First-principles data

CdTe (space group F-43m) doped with 4.5×10²⁰ cm⁻³ In occupying 3.12% of the Cd sublattice, periodic dopant array, charge state q = 0, cell fixed to the undoped r2SCAN+rVV10 lattice, no SOC by TASK on r²SCAN geometries (remark: not checked against measurements; its carriers are neither clearly free nor bound) => ΔE_VBM (doped minus undoped, host cores aligned) -0.011 eV, valence-band-edge spectral weight after doping 100 %, In-projected weight of the valence-band edge 0.2 %, VB edge exchange splitting (minority spin minus majority spin) 0.011 eV
CdTe (F-43m) with Br on 3.12% of the Te sites (4.5×10²⁰ cm⁻³), periodic array of neutral dopants, at the undoped r2SCAN+rVV10 lattice, no spin-orbit coupling by LAK on r²SCAN geometries (remark: not checked against measurements) => ΔE_VBM (doped minus undoped, host cores aligned) -0.058 eV, valence-band-edge spectral weight after doping 96 %, Br-projected weight of the valence-band edge 0.5 %, CBM shift upon doping, with host-core alignment -0.118 eV, band-unfolding weight of the CBM state 96 %, Br character of the CBM 1.3 %
O_N-doped cubic BN (F-43m) at 1.56% N-site occupancy (1.3×10^21 cm^-3), periodic dopants in the neutral charge state, lattice vectors of the r2SCAN-relaxed undoped host, spin-orbit effects omitted by r2SCAN meta-GGA (remark: not checked against measurements) => ΔE_VBM (doped minus undoped, host cores aligned) -0.053 eV, valence-band-edge spectral weight after doping 98 %, O-projected weight of the valence-band edge 0.6 %, CBM shift upon doping, with host-core alignment -0.097 eV, band-unfolding weight of the CBM state 97 %, O character of the CBM 2.0 %
AlSb (space group F-43m) doped with 2.7×10²⁰ cm⁻³ Zn occupying 1.56% of the Al sublattice, periodic dopant array, charge state q = 0, cell fixed to the undoped r2SCAN+rVV10 lattice, no SOC by r2SCAN meta-GGA (remark: not checked against measurements) => ΔE_VBM (doped minus undoped, host cores aligned) 0.057 eV, valence-band-edge spectral weight after doping 95 %, Zn-projected weight of the valence-band edge 1.2 %, CBM shift upon doping, with host-core alignment 0.025 eV, band-unfolding weight of the CBM state 99 %, Zn character of the CBM 0.4 %